Computed values

At the r2SCAN with HSE06 band edges level, As on the Zn site in monoclinic SrZn₂(AsO₄)₂ (P2₁/c, #14) (Wyckoff site 4e at 0.43, 0.07, 0.72, growth conditions giving the lowest defect formation energy) (remark: further charges may be stable) shows a formation energy with Fermi level at valence band top (charge +1) of -1.39 eV.